DFT results

crystal & space group & case & functional & remark & result & experiment \\
\hline
BaPbHfZrO6 & Pmmm, no. 47 & - & MACE-MPA-0+D3(BJ) (machine-learned potential) & - & energy of formation -3.11 eV/atom & - \\
ZrS2 & Pca21, no. 29 & - & optB88-vdW & doubtful: it includes the strain energy of another functional's geometry & energy of formation -1.75 eV/atom & ZrS2 (hexagonal, P-3m1): formation enthalpy = -577.4 kJ/mol, or -1.995 eV/atom (298 K) \\
Ru4Co2CuNiAl4 & C2/m, no. 12 & - & PBE & - & net moment 0.19 μB/atom & - \\
BiSbSeTe2 & - & neutral Bi-on-Sb antisite in a sheet, 20-atom cell & HSE06 & - & ionization energy 5.58 eV & - \\
WSeTe & P63mc, no. 186 & two-dimensional crystal, 2L & PBE+D3(BJ) & doubtful & electron affinity 3.18 eV & - \\
CrO2 & - & thin film exposing the (100) face, approximately 9 Å thick, with Se on the outermost O sites & PBEsol & - & net moment 0.69 μB/atom & - \\
HfSn2Se6 & C2/m, no. 12 & two-dimensional crystal, layer number N = 1 & PET-OMat-S+D3(BJ) (machine-learned potential) & - & energy of formation -0.57 eV/atom & - \\
ordered Sn0.5Ge0.5(001) surface & Pmma, no. 51 & H-terminated 6.3 Å slab & PBE & - & distance between the film's outermost nuclei other than H 4.388 Å; shortest distance between two atoms other than H 2.578 Å & - \\